Computed values

We ran LAK on r2SCAN geometries on a Zn atom (bonded to 4 O and 1 H; to 5 O without the defect; 1.94 Å from the defect) at an O vacancy holding one H (charge -1; as H on metal; the missing O was bonded to 2 In and 2 Zn; nearest metals In at 1.9 Å, Zn at 2.1 Å, Zn at 2.1 Å, In at 2.2 Å and Zn at 3.5 Å) in amorphous indium-zinc oxide (1:2 In:Zn) (remark: such values missed their lab check; a learned potential made the glass; it may ionize in a larger cell; metals trap two of the electrons, and in HSE06 such forms are almost never as stable as charge +1) and found that its ⁶⁷Zn quadrupole coupling constant (C_Q) is 21.5 MHz.
We ran HSE06 on r2SCAN geometries on a Zn atom (bonded to 3 O and 1 H; to 4 O without the defect; 2.05 Å from the defect) at an O vacancy holding two H (charge +2; as one H on metal and a hydroxyl; the missing O was bonded to 1 Ga and 2 Zn; nearest metals Ga at 1.7 Å, Zn at 2.1 Å, Zn at 2.1 Å, Zn at 2.9 Å and Zn at 3.8 Å) in amorphous Ga-Zn oxide (Ga:Zn = 1:1) (remark: such values missed their lab check; a learned potential made the glass) and found that its ⁶⁷Zn quadrupole coupling constant (C_Q) is -33.2 MHz.